Compound, Space group, Method, Remark, Computed band gap [eV], lab value
CrTe3, P21/c, HSE06, -, 0.87, "CrTe3 (P21/c): band gap 0.9 eV (monolayer, film, approximate, MBE-grown)"
TiBaLi2Se4, I-42m, HSE06, -, 2.52, -
Zn3O2H2F4, Pnnm, HSE06, -, 5.41, -
MoYN3, P21/m, GW (G0W0@r²SCAN), -, 2.27, -
C12H11NO2, P-1, r²SCAN+rVV10, -, 2.63, -
Cu2AmO10P2, C2/m, HSE06, -, 2.71, -
La3CsCBr6, C2/m, HSE06, -, 0.87, -
BiErK2Se4, P2/m, HSE06, 4f levels left out, 2.48, -